We ran DFT-HSE06 on NbNaK2Se4 [I-42m] and found that its volume per atom is 30.6 Å^3/atom.